First-principles data

Crystal & Space group & Case & Functional & D(E) averaged from about 0.4 eV below to about 0.4 eV above EF [states/eV per atom] \\
\hline
Pt2PdAl & P4/mbm & Hg substituting for Al, 1 in 8 & rev-vdW-DF2 & 0.587 \\